Calculated properties

Within DD-r2SCAN + one-dimensional multiphonon theory with HSE06 coupling, Sc on Hf's site next to interstitial Cu in monoclinic HfO2 (P21/c) (net spin 0 μB at charge 0 and 1 μB at charge -1, in a metastable form at charge 0) (remark: one charge is never the lowest (negative U); from an extrapolated curve; near or past the s-wave limit, so it only shows fast capture; such values missed their lab check badly, and real capture can be far faster) is found to have a direct multiphonon capture cross-section at 300 K (electron capture at charge 0) of 4.7e-14 cm². Within DD-r2SCAN + one-dimensional multiphonon theory with HSE06 coupling, a F atom occupying an As lattice site (F_As) in zinc blende gallium arsenide (net spin 1 μB at charge +1 and 0 μB at charge 0) (remark: one charge is never the lowest (negative U); it has rearranged away from the named sites; one vibration describes it poorly; such values missed their lab check badly, and real capture can be far faster) is found to have a direct multiphonon capture cross-section at 300 K (hole capture at charge 0) of 3.1e-16 cm². A C atom occupying an O lattice site (C_O) in ordered Hf0.5Zr0.5O2 (Pc) (on the O site with 2 Hf + 2 Zr neighbours at a mean 2.19 Å, net spin 1 μB at charge -1 and 0 μB at charge -2) was studied in r2SCAN + one-dimensional multiphonon theory with HSE06 coupling (remark: one charge is never the lowest (negative U); such values missed their lab check badly, and real capture can be far faster), where its direct multiphonon capture cross-section at 300 K (electron capture at charge -1) equals 2e-21 cm². An As atom occupying an O lattice site (As_O) in monoclinic zirconia (on the O site with 3 Zr neighbours at a mean 2.09 Å, net spin 0 μB at charge +7 and 1 μB at charge +6) was studied in HISS + one-dimensional multiphonon theory with HSE06 coupling (remark: it has rearranged away from the named sites; one charge is never the lowest (negative U); an unsure charge correction; the carrier changes its orbital on the way; one vibration describes it poorly; from an extrapolated curve; near or past the s-wave limit, so it only shows fast capture; depends on where the coupling is taken; such values missed their lab check badly, and real capture can be far faster), where its direct multiphonon capture cross-section at 300 K (electron capture at charge +7) equals 8.1e-13 cm². Within HSE06 + one-dimensional multiphonon theory, a N–vacancy defect pair (N_C–V_C) in 4H-silicon carbide (on the hexagonal site of C and the quasi-cubic site of C, net spin 0 μB at charge +3 and 1 μB at charge +2, in a metastable form at charge +2) (remark: the pair isn't bound at some charges; from an extrapolated curve; other routes probably dominate; such values missed their lab check badly, and real capture can be far faster) is found to have a direct multiphonon capture cross-section at 300 K (electron capture at charge +3) of 2.3e-21 cm², a direct multiphonon capture cross-section at 150 K (electron capture at charge +3) of 1.1e-21 cm², a direct multiphonon capture cross-section at 450 K (electron capture at charge +3) of 8.7e-21 cm², a direct multiphonon capture coefficient at 300 K (electron capture at charge +3) of 4.4e-14 cm³/s and an activation energy of the capture cross-section near 300 K (electron capture at charge +3) of 0.06 eV. Within HSE06 + one-dimensional multiphonon theory, an Y atom occupying an In lattice site (Y_In) in cubic indium oxide (on the In site with 6 O neighbours at a mean 2.19 Å, net spin 1 μB at charge +1 and 0 μB at charge 0) (remark: other routes probably dominate; such values missed their lab check badly, and real capture can be far faster) is found to have a direct multiphonon capture cross-section at 300 K (electron capture at charge +1) of 7.7e-21 cm², a direct multiphonon capture cross-section at 150 K (electron capture at charge +1) of 2e-21 cm², a direct multiphonon capture cross-section at 450 K (electron capture at charge +1) of 1.6e-20 cm², a direct multiphonon capture coefficient at 300 K (electron capture at charge +1) of 1.9e-13 cm³/s and an activation energy of the capture cross-section near 300 K (electron capture at charge +1) of 0.05 eV. A Mg atom occupying an Al lattice site (Mg_Al) in wurtzite aluminum nitride (P63mc) (net spin 1 μB at charge 0 and 0 μB at charge -1) was studied in HSE06 + one-dimensional multiphonon theory (remark: from an extrapolated curve; near or past the s-wave limit, so it only shows fast capture; such values missed their lab check badly, and real capture can be far faster), where its direct multiphonon capture cross-section at 300 K (hole capture at charge -1) equals 1.7e-12 cm², its direct multiphonon capture cross-section at 150 K (hole capture at charge -1) equals 3.4e-12 cm², its direct multiphonon capture cross-section at 450 K (hole capture at charge -1) equals 1.1e-12 cm², its direct multiphonon capture coefficient at 300 K (hole capture at charge -1) equals 1.6e-05 cm³/s and its activation energy of the capture cross-section near 300 K (hole capture at charge -1) equals -0.03 eV. A Hg atom occupying a Ti lattice site (Hg_Ti) in rutile titanium dioxide (P42/mnm) (net spin 0 μB at charge 0 and 1 μB at charge -1, in a metastable form at charge 0) was studied in HISS + one-dimensional multiphonon theory with HSE06 coupling (remark: one charge is never the lowest (negative U); depends on the cell's size; such values missed their lab check badly, and real capture can be far faster), where its direct multiphonon capture cross-section at 300 K (electron capture at charge 0) equals 2e-20 cm². Within HISS + one-dimensional multiphonon theory with HSE06 coupling, a La atom occupying a Ca lattice site (La_Ca) in fluorite calcium fluoride (net spin 1 μB at charge 0 and 0 μB at charge -1, in a metastable form at charge -1) (remark: a lower electronic state was found; such values missed their lab check badly, and real capture can be far faster) is found to have a direct multiphonon capture cross-section at 300 K (electron capture at charge 0) of 1.3e-18 cm². A Zn–O defect pair (Zn_Si–O_i) in c-silicon (net spin 0 μB at charge 0 and 1 μB at charge -1, in a metastable form at charge 0) was studied in r2SCAN + one-dimensional multiphonon theory with HSE06 coupling (remark: from an extrapolated curve; such values missed their lab check badly, and real capture can be far faster), where its direct multiphonon capture cross-section at 300 K (electron capture at charge 0) equals 1.6e-14 cm². A Zr atom occupying a Mg lattice site (Zr_Mg) in B1 magnesium oxide (net spin 1 μB at charge +1 and 2 μB at charge 0) was studied in HSE06 + one-dimensional multiphonon theory (remark: from an extrapolated curve; other routes probably dominate; such values missed their lab check badly, and real capture can be far faster), where its direct multiphonon capture cross-section at 300 K (electron capture at charge +1) equals 2.3e-19 cm², its direct multiphonon capture cross-section at 150 K (electron capture at charge +1) equals 4.1e-19 cm², its direct multiphonon capture cross-section at 450 K (electron capture at charge +1) equals 1.8e-19 cm², its direct multiphonon capture coefficient at 300 K (electron capture at charge +1) equals 4.5e-12 cm³/s and its activation energy of the capture cross-section near 300 K (electron capture at charge +1) equals -0.02 eV. A Co atom occupying an Al lattice site (Co_Al) in alpha-alumina (net spin 0 μB at charge 0 and 1 μB at charge -1, in a metastable form at charge -1) was studied in r2SCAN + one-dimensional multiphonon theory with HSE06 coupling (remark: a lower electronic state was found; from an extrapolated curve; such values missed their lab check badly, and real capture can be far faster), where its direct multiphonon capture cross-section at 300 K (electron capture at charge 0) equals 6.9e-23 cm². Within HISS + one-dimensional multiphonon theory with HSE06 coupling, Be on Ga's site next to F on N's site in wurtzite GaN (P63mc) (net spin 1 μB at charge 0 and 0 μB at charge -1) (remark: one charge is never the lowest (negative U); such values missed their lab check badly, and real capture can be far faster) is found to have a direct multiphonon capture cross-section at 300 K (electron capture at charge 0) of 1.5e-13 cm². A Sb atom occupying a Zn lattice site (Sb_Zn) in wurtzite zinc oxide (net spin 0 μB at charge +3 and 1 μB at charge +2, in a metastable form at charge +3) was studied in HSE06 + one-dimensional multiphonon theory (remark: one charge is never the lowest (negative U); from an extrapolated curve; near or past the s-wave limit, so it only shows fast capture; such values missed their lab check badly, and real capture can be far faster), where its direct multiphonon capture cross-section at 300 K (electron capture at charge +3) equals 1e-12 cm², its direct multiphonon capture cross-section at 150 K (electron capture at charge +3) equals 1.4e-12 cm², its direct multiphonon capture cross-section at 450 K (electron capture at charge +3) equals 1e-12 cm², its direct multiphonon capture coefficient at 300 K (electron capture at charge +3) equals 2.4e-05 cm³/s and its activation energy of the capture cross-section near 300 K (electron capture at charge +3) equals 0.00 eV. A vacancy of Te in zinc-blende CdTe (F-43m) (net spin 1 μB at charge +1 and 0 μB at charge 0) was studied in HSE06 + one-dimensional multiphonon theory (remark: one charge is never the lowest (negative U); one vibration describes it poorly; near or past the s-wave limit, so it only shows fast capture; such values missed their lab check badly, and real capture can be far faster), where its direct multiphonon capture cross-section at 300 K (electron capture at charge +1) equals 2.8e-13 cm², its direct multiphonon capture cross-section at 450 K (electron capture at charge +1) equals 2.9e-13 cm², its direct multiphonon capture coefficient at 300 K (electron capture at charge +1) equals 1.1e-05 cm³/s and its activation energy of the capture cross-section near 300 K (electron capture at charge +1) equals 0.01 eV. Within HISS + one-dimensional multiphonon theory with HSE06 coupling, a F–vacancy defect pair (F_O–V_Ga) in beta-gallium oxide (on the Ga site with 4 O neighbours at a mean 1.84 Å and the O site with 3 Ga neighbours at a mean 1.91 Å, net spin 1 μB at charge -1 and 0 μB at charge -2, in a metastable form at charge -1) (remark: such values missed their lab check badly, and real capture can be far faster) is found to have a direct multiphonon capture cross-section at 300 K (electron capture at charge -1) of 4.5e-22 cm². Re on Ga's site in zinc-blende GaP (F-43m) (net spin 0 μB at charge 0 and 1 μB at charge -1) was studied in DD-r2SCAN + one-dimensional multiphonon theory with HSE06 coupling (remark: from an extrapolated curve; such values missed their lab check badly, and real capture can be far faster), where its direct multiphonon capture cross-section at 300 K (electron capture at charge 0) equals 2.4e-17 cm². A Bi atom occupying a Si lattice site (Bi_Si) in orthorhombic Si2N2O (disilicon dinitride oxide) (Cmc21) (net spin 0 μB at charge -1 and 1 μB at charge -2) was studied in r2SCAN + one-dimensional multiphonon theory with HSE06 coupling (remark: it has rearranged away from the named sites; one charge is never the lowest (negative U); such values missed their lab check badly, and real capture can be far faster), where its direct multiphonon capture cross-section at 300 K (electron capture at charge -1) equals 1.5e-22 cm². Within DD-r2SCAN + one-dimensional multiphonon theory with HSE06 coupling, a Cu atom occupying a Ge lattice site (Cu_Ge) in rutile germanium dioxide (P42/mnm) (net spin 2 μB at charge -1 and 1 μB at charge -2) (remark: from an extrapolated curve; such values missed their lab check badly, and real capture can be far faster) is found to have a direct multiphonon capture cross-section at 300 K (electron capture at charge -1) of 2.9e-19 cm². Within HISS + one-dimensional multiphonon theory with HSE06 coupling, an Os atom occupying a Ti lattice site (Os_Ti) in tetragonal strontium titanate (I4/mcm) (net spin 1 μB at charge +3 and 2 μB at charge +2) (remark: depends on the cell's size; may include a distortion of the host itself; from an extrapolated curve; other routes probably dominate; such values missed their lab check badly, and real capture can be far faster) is found to have a direct multiphonon capture cross-section at 300 K (electron capture at charge +3) of 3.1e-23 cm².